Computed values

Au3 Pt1 (No. 187), Ag(Pt) defect, substituted fraction x = 1/9
functional: r2SCAN meta-GGA
remark: doubtful
substitution energy: 0.04 eV

Co4 Ga3 Ta1 (100) (No. 139), 4.1 Å thick
functional: HSE06 hybrid DFT
magnetization M: 0.73 Bohr magnetons per atom